First-principles data

CH3N(CH)NH2* → CH3NCH* + NH2* on W(110) / rev-vdW-DF2 / TS bond distance of the cleaving N–N bond 1.81 Å / magnitude of the imaginary frequency at the transition state in the rigid-slab approximation 471 cm⁻¹ / Bader charge on the adsorbate in the transition state (net) -0.89 e / ZPE(TS) − ZPE(reactant state) -0.07 eV